Crystal  Space group  System  Theory  Remark  Result
Ga vacancy near the interface of Al2O3 on GaN(0001)  -  GaN side of interface 1, the Ga-face (0001) of GaN facing Al2O3, 0.8 Å in, 3 N and 1 O neighbours  HSE06  one site in one model; the defect moves or rebonds away from this site; includes a wider rearrangement of the stack; not converged with the cell's size; this method missed its lab check  Fermi level above the amorphous Al2O3 VBM at which charge states +3 and +2 have equal formation energy 1.98 eV; (+3/+2) charge transition level below the CBM of amorphous Al2O3 3.45 eV; +2/-2 CTL relative to the GaN VBM 1.67 eV; thermodynamic transition level (+2/-2), energy below the conduction band edge of GaN 1.54 eV; Fermi level above the amorphous Al2O3 VBM at which charge states +2 and -2 have equal formation energy 2.09 eV; (+2/-2) charge transition level below the CBM of amorphous Al2O3 3.35 eV
amorphous form of InGaZnO4  -  O atom (bonded to 1 In and 3 Ga; 2.63 Å from the defect) at an O vacancy (charge +2; the missing O was bonded to 1 In, 1 Ga and 1 Zn; nearest metals Ga at 2.1 Å, Zn at 2.1 Å, In at 2.5 Å, Ga at 3.0 Å and Zn at 3.4 Å)  HSE06 on r2SCAN geometries  such values missed their lab check; a learned potential made the glass  electric quadrupole coupling constant C_Q of the O-17 nucleus -2.88 MHz
SiF(SiH3)3 + H2O reaction yielding HF + Si(OH)(SiH3)3 in water  -  in pure water, 1 M undissociated molecules, continuum solvation only  ωB97M-V/SMD//B3LYP-D4  checked against only a few measurements; the continuum hydrates HF too weakly  G(products) − G(reactants) at 25 °C 31.5 kJ/mol; reaction energy (electronic, no ZPE or thermal corrections) 39.8 kJ/mol
gaseous NbO(OH)⁺  -  doublet, cation of: hydroxooxoniobium  ωB97X-D3(BJ)  -  Nb Hirshfeld charge 1.32 e; Hirshfeld charge on the terminal O atom bonded to the central Nb -0.27 e; Hirshfeld charge on the OH ligand -0.04 e; Hirshfeld ρ_s(Nb) 0.97; Hirshfeld spin on the terminal O bound directly to the central Nb 0.00; sum of Hirshfeld spin populations on O and H of the hydroxo ligand 0.03
aqueous-phase ligand exchange [Ni(H2O)6]²⁺ + C2H2N3⁻ → [Ni(C2H2N3)(H2O)5]⁺ + H2O  -  ligand, in any protonation state: 1,2,4-triazole  LC-ωPBE-D3(BJ)/SMD//B3LYP-D4 with no outer waters  the same calculation in ωB97M-V/SMD missed its lab check; the method's mean absolute error on like measurements is 8.8 log units  log10 of the complex formation constant at 25 °C 12.4
Nb_Ni in NiSi(111) (Ni/Si-terminated, site depth 0.3 Å)  -  axis convention b < a < c, Nb relaxes away from the substitutional site  rev-vdW-DF2  this method missed its lab check on pure metals  E_sub (Nb from Nb(s), Ni to FM Ni(s)) 0.95 eV; impurity segregation energy, E(this site) − E(same site type 4.0 Å deep) -0.70 eV
HfZrO4  Cmmm  Gd on Hf's site  HSE06  a lower state may be missing; the host's gap may be too narrow; not checked against measurements; 4f levels left out  (1+/1−) level relative to the valence band maximum 0.34 eV; (1+/1−) level's depth below the conduction band minimum 4.98 eV
gas-phase reaction Al(OH) → Al + OH  -  -  PBE0-D3(BJ)  -  reactant Al-O distance to the leaving group 1.678 angstrom; summed Wiberg-Mayer bond order to the departing ligand 0.96; relaxed force constant of the bond that breaks 264 N/m; sum of Bader atomic charges over the leaving ligand in the reactant -0.89 e; unrelaxed electronic dissociation energy 531 kJ/mol
(-111)-oriented monoclinic HfO2 after surface hydroxylation (2.3 × 10¹⁴ terminal and 2.3 × 10¹⁴ bridging OH groups/cm²)  -  C atom (in C4H12NSi; bonded to 3 H and N; one of 2 alike) of the adsorbed product of the step O-H* + SiMe2(NMe2)2 → O-SiMe2(NMe2)* + HNMe2, 0.76 nm⁻² coverage  PBEsol ΔSCF on r2SCAN+rVV10 geometries  not checked against measurements; the product may have lower forms  C 1s XPS chemical shift vs. C bonded to 3 H and one N in gas-phase BDMADMS -0.55 eV
3C-SiC  F-43m, No. 216  Si vacancy, ground-state configuration in each charge state  DD-r2SCAN  the spin is unsure; not checked against measurements  lowest principal value of the force dipole tensor at defect charge q = 0 (positive when it dilates the crystal) 3.8 eV; middle principal value of the elastic dipole tensor P_ij at q = 0 (positive = expands the crystal) 6.1 eV; largest eigenvalue of the defect force-dipole tensor at charge 0 (positive when the defect expands the lattice) 6.1 eV
pristine Ru(0001)  -  band of the C-H stretch of CH3 bonded to N (the lower in wavenumber of 2 such; 2 modes per cell) at the reacting site before the step NMe2* + H* → HNMe2 (earlier: HNMe2 dissociates at a bond to H), simulation cell of 1.0 nm²  r2SCAN+rVV10  -  ⟨d⟩ of the stretching bonds 1.111 angstrom; longitudinal interatomic force constant (Cartesian IFC) of the bond 24.5 eV/Å²
aqueous [Te(HPO4)(OH)5]⁻  -  octahedral, singlet, ligand bound by 1 phosphoryl O, protonated at phosphoryl O; ligand, in any protonation state: phosphate  ωB97M-V/SMD//B3LYP-D4 with no outer waters  -  energy of the highest occupied molecular orbital -10.339 eV; LUMO eigenvalue (state may have diffuse character) -0.498 eV; ΔE_solv (continuum model) -348.8 kJ/mol; molecular dipole moment referenced to the center of mass 18.51 D
CoAl  Pm-3m  S migration by the interstitial mechanism  RPBE on rescaled r2SCAN geometries  not checked against measurements; run without spin, though r2SCAN would give the crystal moments; the small cell strains the interstitial, raising its energy; the small cell strains the saddle, raising its energy  migration barrier for 3D diffusion without ZPE correction 0.54 eV; 3D diffusion barrier with r2SCAN zero-point correction 0.52 eV
reaction WOCl4(g) + 4 SiH3CH3(g) → WSi2(s) + 2 SiCl2(g) + CO(g) + 15/2 H2(g) + 3 CH3(g)  -  -  optB88-vdW//rev-vdW-DF2  this method missed its lab check, putting depositions too far uphill  electronic contribution to the reaction energy 9.18 eV; Δ_rG at 200 °C, p_i = 1 bar for every gas 3.10 eV; Δ_rG at 300 °C, p_i = 1 bar for every gas 2.03 eV; Δ_rG at 400 °C, p_i = 1 bar for every gas 0.95 eV
CH3CO* → CH3C* + O* on Ni(111)  -  -  harmonic transition-state theory on r2SCAN+rVV10//rev-vdW-DF2  the same calculation in rev-vdW-DF2 missed its lab check on barriers  log10 of the forward rate constant in s⁻¹ at 200 °C 3.8; log10 of the forward rate constant in s⁻¹ at 300 °C 5.3; log10 of the forward rate constant in s⁻¹ at 400 °C 6.4; base-10 logarithm of the per-site reverse rate constant in s⁻¹ at 300 °C and unit coverages 0.9
isolated system of one neutral nitrogen atom and one neutral lutetium atom  -  lowest electronic state found, positive when Lu carries the partial positive charge  scalar-relativistic r2SCAN  -  dipole moment function μ(R) at R = 0.5 Å -1.55 D; dipole moment function μ(R) at R = 0.6 Å -0.86 D; dipole moment function μ(R) at R = 0.7 Å -0.13 D; dipole moment function μ(R) at R = 0.8 Å 0.15 D; dipole moment function μ(R) at R = 0.9 Å 1.28 D; dipole moment function μ(R) at R = 1 Å 1.40 D
diamond cubic Si  Fd-3m  interstitial Fe, neutral, 2 unpaired electrons, 1e20 defects/cm³  PBEsol (partly with r2SCAN force constants) + T-matrix and Boltzmann transport  the same calculation in r2SCAN missed its lab check; leaves out scattering by the defect's spin or reorientation; from a small supercell, whose images affect the defect strongly  average inverse relaxation time for phonon-defect scattering at 1 THz (force-constant change ΔK only) 0.0054 ns⁻¹; average inverse relaxation time for phonon-defect scattering at 1.5 THz (force-constant change ΔK only) 0.031 ns⁻¹; average inverse relaxation time for phonon-defect scattering at 2 THz (force-constant change ΔK only) 0.13 ns⁻¹; average inverse relaxation time for phonon-defect scattering at 3 THz (force-constant change ΔK only) 8.8 ns⁻¹; average inverse relaxation time for phonon-defect scattering at 4 THz (force-constant change ΔK only) 44 ns⁻¹; average inverse relaxation time for phonon-defect scattering at 6 THz (force-constant change ΔK only) 58 ns⁻¹
the reaction SiBr3CH3* → SiBr3* + CH3* on Si-terminated C49-TiSi2(021) (axes a < c < b)  -  -  harmonic transition-state theory on rev-vdW-DF2  this method missed its lab check on barriers  log10 of the forward rate constant in s⁻¹ at 200 °C -3.7; log10 of the forward rate constant in s⁻¹ at 300 °C -0.7; log10 of the forward rate constant in s⁻¹ at 400 °C 1.4; base-10 logarithm of the per-site reverse rate constant in s⁻¹ at 300 °C and unit coverages -7.6; log10 of the probability of reaction per surface impingement from the gas at 300 °C -14.0
amorphous indium gallium zinc oxide with an atomic ratio of In:Ga:Zn = 3:1:1  -  Zn atom (neighbours O at 1.88, 1.96 and 1.97 Å; H at 1.68 Å; nearest metal Zn at 2.88 Å; 1.68 Å from the defect) at an O vacancy holding two H (charge 0; as two H on metals; the missing O was bonded to 3 In; nearest metals In at 2.0 Å, In at 2.2 Å, In at 2.5 Å, Zn at 2.6 Å and In at 3.6 Å)  r2SCAN ΔSCF  not checked against measurements; a learned potential made the glass  ΔBE(Zn 2p) relative to the Zn mean in the defect-free film -0.21 eV
Ge(111), with one Cl on each top Ge atom  -  etch step (*Ge)3GeCl + H2O(g) + H2O(g) → (*Ge)3Ge(OH) + HCl(g) + H2O(g) (H2O replacing Cl, with a second H2O as the proton's relay), 1.25 nm² cell  HSE06-D3(BJ)//r2SCAN+rVV10  not checked against measurements  E(slab with both reactants co-adsorbed) − E(slab) − ΣE(isolated molecules) -0.44 eV; reaction energy from separated reactants to separated products 0.62 eV; ΔE_rxn from isolated reactants to adsorbed products (before desorption) -0.05 eV; combined desorption energy of the two volatile products 0.66 eV
alpha-Al2O3  -  Pt interstitial defect, ground-state configuration in each charge state  HSE06  not checked against measurements  lowest principal value of the force dipole tensor at defect charge q = 0 (positive when it dilates the crystal) 33.5 eV; middle principal value of the elastic dipole tensor P_ij at q = 0 (positive = expands the crystal) 36.5 eV; largest eigenvalue of the defect force-dipole tensor at charge 0 (positive when the defect expands the lattice) 48.6 eV
gaseous TaCl4  -  name: tantalum tetrachloride  ωB97M-V//ωB97X-D3(BJ)  not checked against measurements; a ground state's spin is unsure  adiabatic electron affinity EA_ad 1.92 eV; vertical detachment energy of the anion 2.37 eV
hydrogenated amorphous silicon carbonitride (SiCN:H) with 39% H (modelled as Si36N22C28H54)  -  reaction Si-CH3 + CH3OH → Si-OCH3 + CH4 of one molecule with one Si-CH3 bond, at one 1.87 Å bond picked as typical, with the attacked Si bonded to 1 N and 3 C, and the leaving C to 3 H and 1 Si at angles of 111°, 111° and 112° to the bond, at the transition state  r2SCAN+rVV10  the glass is a bond-switching model  Bader effective charge of the Si being attacked 2.85 e; Bader charge on the leaving C atom -0.53 e; Bader charge q of the O from the incoming molecule -1.24 e; net atomic charge of the transferred H from Bader analysis 0.35 e
AlAs  -  As vacancy, ground-state configuration in each charge state  HSE06  it may have changed its form; not checked against measurements  E_form(ε = -1%) − E_form(ε = 0), uniaxial σ ∥ [110], q = +1, E_F = E_V, lowest-energy orientation 12 meV